| crystal | system | theory | l = 1 component of the spin population in the atom's PAW sphere [electrons] |
|---|---|---|---|
| baddeleyite-type hafnium oxide | Os replacing Hf (OsHf), charge +1, spin 3/2, about C1 symmetry, nucleus: O with 1 Os at 1.89 Å and 2 Hf at 2.11 to 2.20 Å, 1.89 Å from the atom with the most spin | DFT-HSE06 | 0.129 |